Simulation summary

formula; system; functional; remark; effective migration barrier over 10 Å, measured from the lowest site [eV]
additional Ti atom in F-doped silica glass (SiOF) with 7% F; 0 charge state, average over supercells; r2SCAN+rVV10 on r2SCAN geometries; "not checked against measurements; the glass is a bond-switching model; charge or spin leaves the guest in some cells; a lower path may be missing"; 2.21
an extra Ru atom in amorphous Nb2O5; charge +3, mean over cells; r2SCAN; "not checked against measurements; a learned potential made the glass; a lower path may be missing"; 1.99